DFT results

r²SCAN+rVV10 predicts that a Mn substitutional on Ag (site 2 of 2) in SnAg2BaS3Se [P1] (1 of 8 replaced) has a net spin magnetisation per cell of 4 Bohr magnetons and a maximum local spin moment of 4.193 Bohr magnetons.
r2SCAN gives the NbCaO3(100) surface [Pnma] (8.5 Å thick) a surface energy γ of 1.4 J m⁻².
optPBE-vdW gives the MnBa3N3(0001) surface [P6_3/m] (5.4 Å thick) an electronic density of states near the Fermi level (within about 0.2 eV) of 0.682 states/eV per atom, a spin polarization near the Fermi level of 6.20 % and a maximum local spin moment of 0.010 Bohr magnetons.
PBEsol predicts that the AgPt2Mo(110) surface [P4/mmm] (5.9 Å thick) has a work function Φ of 4.9 eV.